At the the RPA on formation and cohesion (on r2SCAN's orbitals) level, F5LiNa4 in Immm shows a cohesive energy in the random-phase approximation of 3.88 eV/atom and a RPA formation energy of -2.976 eV/atom. According to the RPA on formation and cohesion (on r2SCAN's orbitals), CZnZr2 in Cmcm has a cohesive energy in the random-phase approximation of 5.70 eV/atom. According to the RPA on formation and cohesion (on r2SCAN's orbitals), Be2SeTe in R3m has a cohesive energy in the random-phase approximation of 3.50 eV/atom and a RPA formation energy of -0.76 eV/atom. According to the RPA on formation and cohesion (on r2SCAN's orbitals), orthorhombic perovskite calcium ruthenium trioxide has a cohesive energy in the random-phase approximation of 5.06 eV/atom and a RPA formation energy of -1.96 eV/atom. According to the RPA on formation and cohesion (on r2SCAN's orbitals), Sr2Si5N8 in Pmn21 has a cohesive energy in the random-phase approximation of 5.55 eV/atom and a RPA formation energy of -1.31 eV/atom. According to the RPA on formation and cohesion (on r2SCAN's orbitals), Ca2PdSi in P21/m has a cohesive energy in the random-phase approximation of 3.37 eV/atom and a RPA formation energy of -0.581 eV/atom. According to the RPA on formation and cohesion (on r2SCAN's orbitals), LiAlTe2 in I-42d has a cohesive energy in the random-phase approximation of 3.19 eV/atom and a RPA formation energy of -0.91 eV/atom. At the the RPA on formation and cohesion (on r2SCAN's orbitals) level, zincblende GeSi shows a cohesive energy in the random-phase approximation of 4.16 eV/atom and a RPA formation energy of 0.003 eV/atom.